[r2SCAN meta-GGA] MgZn2-type Na2Ba: shear elastic modulus = 4.8 GPa, Young's modulus of elasticity = 12.1 GPa, ν = 0.26, density = 2.15 g cm⁻³, bulk modulus = 8.3 GPa, elastic anisotropy (universal index) = 0.17
[r2SCAN meta-GGA] Hf3Mo in Immm: shear elastic modulus = 61.2 GPa, Young's modulus of elasticity = 158 GPa, ν = 0.29, density = 12.9 g cm⁻³, bulk modulus = 127 GPa, elastic anisotropy (universal index) = 0.04
[r²SCAN+U] double perovskite Sr2CrTaO6: shear elastic modulus = 115 GPa, Young's modulus of elasticity = 286 GPa, ν = 0.24, density = 6.81 g cm⁻³, bulk modulus = 182 GPa, elastic anisotropy (universal index) = 0.08
[r²SCAN+U] triclinic TiW3(PO4)6 in P1, no. 1: shear elastic modulus = 37.2 GPa, Young's modulus of elasticity = 90.1 GPa, ν = 0.21, density = 4.14 g cm⁻³, bulk modulus = 50.7 GPa, elastic anisotropy (universal index) = 2.7
[r2SCAN meta-GGA] monoclinic Lu2Ti2O7 in C2/m, no. 12: shear elastic modulus = 44.5 GPa, Young's modulus of elasticity = 121 GPa, ν = 0.35, density = 5.94 g cm⁻³, bulk modulus = 136 GPa, elastic anisotropy (universal index) = 0.83 [expt.: Lu2Ti2O7 (Fd-3m): density 7290 kg/m³, or 7.29 g/cm³]
[r²SCAN+rVV10] monoclinic C12H8CoCuN8O4 in C2/c, no. 15: shear elastic modulus = 10.0 GPa, Young's modulus of elasticity = 25.9 GPa, ν = 0.29, density = 1.77 g cm⁻³, bulk modulus = 11.3 GPa, elastic anisotropy (universal index) = 9.7
[r²SCAN+rVV10] triclinic C14H21NO4 in P-1, no. 2: shear elastic modulus = 5.0 GPa, Young's modulus of elasticity = 13.2 GPa, ν = 0.31, density = 1.33 g cm⁻³, bulk modulus = 11.4 GPa, elastic anisotropy (universal index) = 1.9
[r2SCAN meta-GGA] La6Mg23P in Fm-3m: shear elastic modulus = 22.1 GPa, Young's modulus of elasticity = 56.2 GPa, ν = 0.27, density = 3.02 g cm⁻³, bulk modulus = 40.7 GPa, elastic anisotropy (universal index) = 1.2
[r2SCAN meta-GGA] TiNi8 in I4/mmm: shear elastic modulus = 101 GPa, Young's modulus of elasticity = 262 GPa, ν = 0.30, density = 8.75 g cm⁻³, bulk modulus = 214 GPa, elastic anisotropy (universal index) = 0.85
[r²SCAN+rVV10] tetragonal AuSn3Se2 in I4/mmm, no. 139: shear elastic modulus = 26.2 GPa, Young's modulus of elasticity = 69.1 GPa, ν = 0.32, density = 7.97 g cm⁻³, bulk modulus = 64.0 GPa, elastic anisotropy (universal index) = 3.1
[r2SCAN meta-GGA] orthorhombic Y4GaS2 in Cmcm, no. 63: shear elastic modulus = 40.8 GPa, Young's modulus of elasticity = 104 GPa, ν = 0.28, density = 4.82 g cm⁻³, bulk modulus = 77.9 GPa, elastic anisotropy (universal index) = 0.65
[r2SCAN meta-GGA] tetragonal ZrNi2Si2 in P4/nmm, no. 129: shear elastic modulus = 76.9 GPa, Young's modulus of elasticity = 203 GPa, ν = 0.32, density = 6.51 g cm⁻³, bulk modulus = 187 GPa, elastic anisotropy (universal index) = 0.81
[r2SCAN meta-GGA] monoclinic Ba5Ge2N6 in C2/c, no. 15: shear elastic modulus = 25.2 GPa, Young's modulus of elasticity = 67.2 GPa, ν = 0.34, density = 5.78 g cm⁻³, bulk modulus = 65.1 GPa, elastic anisotropy (universal index) = 0.98
[r2SCAN meta-GGA] TiSnBi in Fddd: shear elastic modulus = 44.2 GPa, Young's modulus of elasticity = 113 GPa, ν = 0.27, density = 8.98 g cm⁻³, bulk modulus = 82.2 GPa, elastic anisotropy (universal index) = 0.16
[r2SCAN meta-GGA] orthorhombic Cd3BeO4 in Pmn21, no. 31: shear elastic modulus = 30.9 GPa, Young's modulus of elasticity = 85.8 GPa, ν = 0.39, density = 6.46 g cm⁻³, bulk modulus = 129 GPa, elastic anisotropy (universal index) = 0.16
[r2SCAN meta-GGA] orthorhombic CaMg4Ag in Pmma, no. 51: shear elastic modulus = 19.4 GPa, Young's modulus of elasticity = 49.9 GPa, ν = 0.28, density = 2.77 g cm⁻³, bulk modulus = 38.7 GPa, elastic anisotropy (universal index) = 2.2
[r2SCAN meta-GGA] monoclinic Sc6SiP2Se3 in C2/m, no. 12: shear elastic modulus = 61.0 GPa, Young's modulus of elasticity = 149 GPa, ν = 0.22, density = 4.14 g cm⁻³, bulk modulus = 89.8 GPa, elastic anisotropy (universal index) = 0.35
[r2SCAN meta-GGA] orthorhombic YMg4Ag in Pmma, no. 51: shear elastic modulus = 19.8 GPa, Young's modulus of elasticity = 52.4 GPa, ν = 0.32, density = 3.50 g cm⁻³, bulk modulus = 49.5 GPa, elastic anisotropy (universal index) = 9.5
[r2SCAN meta-GGA] tetragonal SrPdCuGe2 in I-4m2, no. 119: shear elastic modulus = 36.2 GPa, Young's modulus of elasticity = 94.9 GPa, ν = 0.31, density = 6.97 g cm⁻³, bulk modulus = 83.7 GPa, elastic anisotropy (universal index) = 0.29
[r2SCAN meta-GGA] Sc2Ni3Al9 in C2/c: shear elastic modulus = 86.8 GPa, Young's modulus of elasticity = 210 GPa, ν = 0.21, density = 4.07 g cm⁻³, bulk modulus = 120 GPa, elastic anisotropy (universal index) = 0.04
[r²SCAN+rVV10] tetragonal In2SbP in P-4m2, no. 115: shear elastic modulus = 26.6 GPa, Young's modulus of elasticity = 68.8 GPa, ν = 0.29, density = 5.32 g cm⁻³, bulk modulus = 55.9 GPa, elastic anisotropy (universal index) = 0.54
[r2SCAN meta-GGA] tetragonal V5Ge3 in I4/mcm, no. 140: shear elastic modulus = 113 GPa, Young's modulus of elasticity = 269 GPa, ν = 0.19, density = 7.09 g cm⁻³, bulk modulus = 143 GPa, elastic anisotropy (universal index) = 0.13
[r2SCAN meta-GGA] orthorhombic LaNiAuAl5 in Imm2, no. 44: shear elastic modulus = 61.7 GPa, Young's modulus of elasticity = 154 GPa, ν = 0.25, density = 6.05 g cm⁻³, bulk modulus = 102 GPa, elastic anisotropy (universal index) = 0.12
[r2SCAN meta-GGA] monoclinic Th3B2C3 in P2/m, no. 10: shear elastic modulus = 81.2 GPa, Young's modulus of elasticity = 200 GPa, ν = 0.23, density = 9.66 g cm⁻³, bulk modulus = 122 GPa, elastic anisotropy (universal index) = 0.63 [expt.: density 9.94 g/cm³ (from unit cell)]
[r2SCAN meta-GGA] BaSbF5 in Pbcm: shear elastic modulus = 17.9 GPa, Young's modulus of elasticity = 44.7 GPa, ν = 0.25, density = 4.79 g cm⁻³, bulk modulus = 29.8 GPa, elastic anisotropy (universal index) = 0.63
[r2SCAN meta-GGA] orthorhombic Sc3Pd2Si3 in Cmcm, no. 63: shear elastic modulus = 65.3 GPa, Young's modulus of elasticity = 167 GPa, ν = 0.28, density = 5.27 g cm⁻³, bulk modulus = 126 GPa, elastic anisotropy (universal index) = 0.35
[r2SCAN meta-GGA] orthorhombic Sc2Si3 in Fdd2, no. 43: shear elastic modulus = 55.2 GPa, Young's modulus of elasticity = 142 GPa, ν = 0.28, density = 3.50 g cm⁻³, bulk modulus = 108 GPa, elastic anisotropy (universal index) = 0.14
[r2SCAN meta-GGA] hexagonal Ru3Rh in P63/mmc, no. 194: shear elastic modulus = 179 GPa, Young's modulus of elasticity = 455 GPa, ν = 0.27, density = 12.5 g cm⁻³, bulk modulus = 327 GPa, elastic anisotropy (universal index) = 0.11
[r2SCAN meta-GGA] tetragonal Ca2AgSn8 in P4/mmm, no. 123: shear elastic modulus = 10.5 GPa, Young's modulus of elasticity = 29.3 GPa, ν = 0.40, density = 6.46 g cm⁻³, bulk modulus = 50.3 GPa, elastic anisotropy (universal index) = 1.5
[r2SCAN meta-GGA] tetragonal MnCoAl2 in I4/mmm, no. 139: shear elastic modulus = 84.0 GPa, Young's modulus of elasticity = 210 GPa, ν = 0.25, density = 5.56 g cm⁻³, bulk modulus = 139 GPa, elastic anisotropy (universal index) = 2.3
[r2SCAN meta-GGA] Nb4GaC2 in Cmcm: shear elastic modulus = 108 GPa, Young's modulus of elasticity = 279 GPa, ν = 0.29, density = 7.91 g cm⁻³, bulk modulus = 224 GPa, elastic anisotropy (universal index) = 0.71
[r2SCAN meta-GGA] La2RhIr3Si4 in P-4m2: shear elastic modulus = 66.2 GPa, Young's modulus of elasticity = 176 GPa, ν = 0.33, density = 10.1 g cm⁻³, bulk modulus = 170 GPa, elastic anisotropy (universal index) = 0.15